Computed values

Calculations on ZrPtS4 (P2/m) with PBE+D3(BJ) yield a lattice parameter along the a axis of 5.626 Å, a unit-cell parameter b of 3.611 Å, a c of 5.832 Å, a density of 5.817 g cm⁻³, an avg. NN distance rNN of 2.451 Å and a ∠(a, c) of the conventional cell of 92.91 deg. Calculations on ScNbPS2 (R3m) (biaxially strained by -0.5% in the (0001) plane) with PBE+D3(BJ) yield a lattice parameter along the a axis of 3.486 Å, a c of 26.29 Å, a density of 4.194 g cm⁻³, an avg. NN distance rNN of 2.481 Å, a shortest P–X distance (X in the first shell) of 2.520 Å and a longest P bond length in the first coordination shell of 2.650 Å. With PBEsol, we obtain for Hg4S2TeSe (P-4m2) (+1.2% biaxial strain in the (110) plane) a lattice parameter along the a axis of 4.317 Å, a c of 24.64 Å, a density of 7.763 g cm⁻³, an avg. NN distance rNN of 2.618 Å, a shortest Te–X distance (X in the first shell) of 2.790 Å and a longest Te bond length in the first coordination shell of 2.793 Å. With PBEsol, we obtain for Ta2W3CN4 (Amm2) a lattice parameter along the a axis of 2.852 Å, a unit-cell parameter b of 2.893 Å, a c of 25.05 Å, a density of 15.77 g cm⁻³, an avg. NN distance rNN of 2.190 Å and a shortest C–X distance (X in the first shell) of 2.194 Å. With PBEsol, we obtain for SnPbGe2 (P-4m2) (biaxially strained by -0.5% in the (110) plane) a lattice parameter along the a axis of 4.389 Å, a c of 6.179 Å, a density of 6.573 g cm⁻³, an avg. NN distance rNN of 2.671 Å, a shortest Pb–X distance (X in the first shell) of 2.710 Å and a longest Pb bond length in the first coordination shell of 2.710 Å. Calculations on MnCu2 (Pnma) (+1.5% uniaxial strain along [100]) with PBE yield a lattice parameter along the a axis of 5.302 Å, a unit-cell parameter b of 3.619 Å, a c of 7.905 Å, a density of 7.972 g cm⁻³, an avg. NN distance rNN of 2.557 Å and a shortest Mn–X distance (X in the first shell) of 2.524 Å. Calculations on B2 RuSi with LDA yield a lattice parameter along the a axis of 2.899 Å, a density of 8.801 g cm⁻³ and an avg. NN distance rNN of 2.511 Å. When it is measured, a = 2.909 Å (CsCl type) and the density is 8.5 g/cm³ (β, B2). With r²SCAN, we obtain for In2Al2N3P (Pmm2) (biaxially strained by +0.75% in the (001) plane) a lattice parameter along the a axis of 3.451 Å, a unit-cell parameter b of 3.561 Å, a c of 9.749 Å, a density of 4.944 g cm⁻³, an avg. NN distance rNN of 2.054 Å and a shortest N–X distance (X in the first shell) of 1.939 Å.